[rev-vdW-DF2] (101) surface of α-cristobalite SiO2 with 4.9 Q³ silanols/nm², band of the O-H stretch of weakly hydrogen-bonded OH bonded to Si (the lower in wavenumber of 2 such; one mode per cell) at the reacting site before the step O-HfI3* + H2O → O-HfI2(OH)* + HI (earlier: HfI4 binds at O-H and loses I as HI), simulation cell of 1.6 nm² (remark: not checked against measurements): infrared intensity (per cell, field normal to the surface) = 130 km/mol